DFT results

## WC/2.1 nm HfO₂/0.5 nm SiO₂ gate stack (cap plane: 1 Sc, O plane: 3 C)
LDA results
Vth: 0.579 V
log₁₀ Jg: -5.65 A/cm²
areal carrier density in the channel: 1.97 10¹²/cm²
effective work function φ_eff: 4.78 eV
separation work: 7.73 J m⁻²